Compound	Symmetry	System	Method	Result	lab value
rhombohedral SrAu₂Zn	R-3m	-	DFT-r2SCAN	magnitude of C_Q(Zn) 20.1 MHz; maximum zinc nuclear quadrupole resonance (NQR) frequency 6.02 MHz	-
orthorhombic Cd₂(OH)₃Cl	Pnma	-	DFT-r2SCAN	B/G 2.46; compressional wave velocity 3.69 km s⁻¹; speed of sound (transverse waves) 1.89 km s⁻¹; mean sound velocity v_m 2.12 km s⁻¹; Debye temperature (Θ_D) 262 K; minimum phonon thermal conductivity 0.72 W/(m K)	-
tetragonal NiAu₂	I4/mmm	-	DFT-r2SCAN	free-carrier plasma energy without interband screening 5.24 eV; quasi-static Q_LSPR (−ε_1/ε_2) at 633 nm 0.60; solar absorptance α_s (opaque) 32 %; light transmittance τ_v of a 10 nm layer 26 %; avg. Im ε_inter for λ from 800 to 2500 nm 46	-
triclinic KTlRuO₄	P-1	99Ru Mössbauer spectroscopy	r2SCAN+rVV10	Ru IS vs. Ru metal 0.38 mm/s; Mössbauer quadrupole coupling of ruthenium -0.85 mm/s; main component V_zz of the EFG tensor at Ru -11.0 ×10²¹ V/m²; Ru quadrupolar asymmetry parameter η_Q 0.32	-
monoclinic Hf₂Co₄Ga₃	C2/m	-	DFT-r2SCAN	compression modulus 149 GPa	-
hcp La	-	-	DFT-r2SCAN	compression modulus 22 GPa	La (α, dhcp, P63/mmc): bulk modulus 27.9 GPa
hexagonal Hf₅ZnBi₃	P6₃/mcm	-	DFT-r2SCAN	free-carrier plasma energy without interband screening 2.66 eV; minimum unscreened ħω_p over polarizations 2.43 eV; energy of the lowest-lying plasmon 17.73 eV; quasi-static Q_LSPR (−ε_1/ε_2) at 633 nm 0.03; solar absorptance α_s (opaque) 43 %; light transmittance τ_v of a 10 nm layer 24 %	-
monoclinic FeNi₃	C2/m	-	DFT-r2SCAN	main component V_zz of the EFG tensor at Fe -2.70 ×10²¹ V/m²; Fe quadrupolar asymmetry parameter η_Q 0.46	-
triclinic C₂₆H₂₄N₂NiO₂S₄	P-1	-	r2SCAN+rVV10	E above hull 216 meV atom⁻¹; E_coh per atom 4.95 eV per atom; mass per unit volume 1.62 g/cc	-
BeGaI3	Ama2	-	r2SCAN+rVV10	Ga 4s PDOS per atom integrated over occupied states 1.9; occupied Ga 4s band center relative to the valence band maximum -3.33 eV; Ga 4p PDOS per atom integrated over occupied states 1.0; I 5p PDOS per atom integrated over occupied states 5.1; occupied I 5p band center relative to the valence band maximum -2.10 eV	-
La2ZrPt3Ge4	P-4m2	-	DFT-r2SCAN	Bader partial charge averaged over La sites 1.62 e; Bader partial charge averaged over Zr sites 1.50 e; Bader partial charge averaged over Pt sites -1.32 e; Bader partial charge averaged over Ge sites -0.19 e	-
monoclinic RaSrAs₆	Cm	-	r2SCAN+rVV10	ε″ (interband, 3 eV) 12; ε″ (interband, 5 eV) 10	-